- RuCo2NiAl4 (P4/mmm), +2.4% biaxial strain in the (100) plane, other dimensions held: r²SCAN (remark: doubtful) E(ε) − E(0) 17.89 meV atom⁻¹, avg. in-plane stress (+ = tension) 9.293 GPa
- MgLa2GeO6 (R-3), -3% biaxial strain in the (0001) plane, other dimensions held: r²SCAN (remark: doubtful: two programs disagree under PBEsol) E(ε) − E(0) 30.58 meV atom⁻¹
- MgSc<sub>2</sub>GeN<sub>4</sub> (I-42m), -1.5% uniaxial deformation along [100]: MACE-MPA-0 (machine-learned potential) E(ε) − E(0) 0.708 meV atom⁻¹, uniaxial stress (+ tensile, − compressive) -1.089 GPa
- ScPb2TaO6 (P4/mbm), -2% uniaxial strain along [100]: r²SCAN E(ε) − E(0) 4.026 meV atom⁻¹, uniaxial stress (+ tensile, − compressive) -4.604 GPa
- Nb<sub>4</sub>Co<sub>3</sub>Ni<sub>3</sub>Cu<sub>2</sub> (Pm), (001) plane strained biaxially by -1.6%: HSE06 E(ε) − E(0) 7.567 meV atom⁻¹, avg. in-plane stress (+ = tension) -5.254 GPa
- Ga<sub>4</sub>TeSe<sub>3</sub> (P6<sub>3</sub>mc), +1.5% uniaxial deformation along [1-100]: LDA E(ε) − E(0) 1.434 meV atom⁻¹, uniaxial stress (+ tensile, − compressive) 1.213 GPa
- L12 TiCo<sub>3</sub>, (110) plane strained biaxially by -3%: MEAM (force field) E(ε) − E(0) 24.14 meV atom⁻¹, avg. in-plane stress (+ = tension) -11.26 GPa
- zirconium germanate (P4/nbm), (001) plane strained biaxially by -1%: GGA-PBEsol E(ε) − E(0) 2.877 meV atom⁻¹, avg. in-plane stress (+ = tension) -4.561 GPa
- Ru<sub>2</sub>Ni<sub>6</sub>Si<sub>3</sub>Ge (Pm), +1% equibiaxial strain in (100), other strain components zero: PET-MAD-S 1.6 (machine-learned potential) E(ε) − E(0) 3.150 meV atom⁻¹, avg. in-plane stress (+ = tension) 4.223 GPa
- Fe<sub>3</sub>CoPt<sub>2</sub> (P2/m), (010) plane strained biaxially by -3.6%: GGA-PBEsol (remark: doubtful) E(ε) − E(0) 40.99 meV atom⁻¹
- Ba3In2O6 (I4/mmm), -1.6% biaxial strain in the (001) plane: SCAN E(ε) − E(0) 7.255 meV atom⁻¹, avg. in-plane stress (+ = tension) -3.855 GPa
- Sc<sub>2</sub>HfZr<sub>2</sub>Co<sub>2</sub> (P1), +2% uniaxial deformation along [100]: PET-OMat-S (machine-learned potential) E(ε) − E(0) 1.908 meV atom⁻¹, uniaxial stress (+ tensile, − compressive) 1.613 GPa
- BiAs<sub>2</sub>Te<sub>3</sub> (P-3m1), strained +3.6% in shear between [1-100] and [0001]: PET-MAD-S 1.6+D3(BJ) (machine-learned potential) E(ε) − E(0) 3.038 meV atom⁻¹, τ 0.931 GPa
- LiIO3 (P63), +2% uniaxial strain along [0001], other dimensions held: MACE-MPA-0 (machine-learned potential) E(ε) − E(0) 0.814 meV atom⁻¹, uniaxial stress (+ tensile, − compressive) 0.943 GPa
- InGa<sub>6</sub>P<sub>4</sub>Sb<sub>3</sub> (Cm), +1.5% axial strain along [010] at fixed cross-section: SevenNet-l3i5 (machine-learned potential) E(ε) − E(0) 1.661 meV atom⁻¹, uniaxial stress (+ tensile, − compressive) 1.401 GPa
- Cd<sub>3</sub>Zn<sub>3</sub>Se<sub>5</sub>Te (P3m1), +1.6% equibiaxial strain in (0001), other strain components zero: Stillinger-Weber (force field) E(ε) − E(0) 5.979 meV atom⁻¹, avg. in-plane stress (+ = tension) 2.232 GPa
- GaSCl (Amm2), (001) plane strained biaxially by +1.5%: LDA (remark: doubtful: it relaxed to a cell whose proportions differ from the given one's by over 8%) E(ε) − E(0) 2.245 meV atom⁻¹, avg. in-plane stress (+ = tension) 1.223 GPa
- RhNiCu<sub>3</sub>Al<sub>5</sub> (P4mm), (100) plane strained biaxially by +1%: SevenNet-0 (machine-learned potential) E(ε) − E(0) 0.553 meV atom⁻¹, avg. in-plane stress (+ = tension) 0.625 GPa
- zinc aluminate spinel (Fd-3m), -0.5% uniaxial deformation along [110]: rigid-ion Morse (force field) E(ε) − E(0) 0.177 meV atom⁻¹, uniaxial stress (+ tensile, − compressive) -1.228 GPa
- LaZrN<sub>2</sub> (R-3m), (0001) plane strained biaxially by +2.25%: PET-MAD-S 1.6 (machine-learned potential) E(ε) − E(0) 12.61 meV atom⁻¹, avg. in-plane stress (+ = tension) 6.028 GPa
- chalcopyrite ZnGeP2 (I-42d), -1.5% biaxial strain in the (110) plane: PET-OMat-S (machine-learned potential) E(ε) − E(0) 4.776 meV atom⁻¹, avg. in-plane stress (+ = tension) -2.542 GPa
- AlB<sub>4</sub>N<sub>5</sub> (I-4m2), -1.5% equibiaxial strain in (100), other strain components zero: GFN1-xTB (tight binding) E(ε) − E(0) 7.816 meV atom⁻¹, avg. in-plane stress (+ = tension) -12.53 GPa
- SnZnSe<sub>2</sub>, freestanding sheet, ε<sub>biax</sub> = +3.6% in plane: r²SCAN E(ε) − E(0) 21.69 meV atom⁻¹, mean in-plane 2D stress (positive = tensile) 2.703 N/m
- Sc5CuSe6S2 (R3m), -0.5% biaxial strain in the (0001) plane: CHGNet 0.3.0+D3(BJ) (machine-learned potential) E(ε) − E(0) 0.164 meV atom⁻¹, avg. in-plane stress (+ = tension) -0.253 GPa
- La<sub>2</sub>SnBr<sub>2</sub> (R-3m), (0001) plane strained biaxially by -1%: rVV10 E(ε) − E(0) 1.351 meV atom⁻¹, avg. in-plane stress (+ = tension) -0.604 GPa
- VPtGa (Cmcm), -4.5% uniaxial deformation along [010]: GGA-PBEsol (remark: doubtful) E(ε) − E(0) 22.38 meV atom⁻¹
- rhombohedral perovskite BiAlO<sub>3</sub>, (10-10) plane strained biaxially by -1%: MACE-MPA-0 (machine-learned potential) E(ε) − E(0) 1.500 meV atom⁻¹, avg. in-plane stress (+ = tension) -2.117 GPa
- MgZn<sub>2</sub>O<sub>3</sub> (I-4m2), (110) plane strained biaxially by +1%: PET-OMat-S (machine-learned potential) E(ε) − E(0) 0.906 meV atom⁻¹, avg. in-plane stress (+ = tension) 1.117 GPa
- Mo<sub>7</sub>Co<sub>6</sub> (R-3m), +4.5% uniaxial deformation along [1-100]: EAM (force field) E(ε) − E(0) 20.85 meV atom⁻¹, uniaxial stress (+ tensile, − compressive) 10.74 GPa
- Al<sub>2</sub>InGa<sub>5</sub>As<sub>7</sub>Sb (Pm), +1% uniaxial deformation along [001]: MACE-MPA-0 (machine-learned potential) E(ε) − E(0) 0.719 meV atom⁻¹, uniaxial stress (+ tensile, − compressive) 0.918 GPa
- CoPt<sub>6</sub>In (P4/mmm), (001) plane strained biaxially by -0.5%: MACE-MPA-0 (machine-learned potential) (remark: not the ground state) E(ε) − E(0) 0.536 meV atom⁻¹, avg. in-plane stress (+ = tension) -1.115 GPa
- SnGe<sub>7</sub>C<sub>2</sub> (I-4m2), +1.5% uniaxial deformation along [100]: GGA-PBEsol E(ε) − E(0) 1.608 meV atom⁻¹, uniaxial stress (+ tensile, − compressive) 1.652 GPa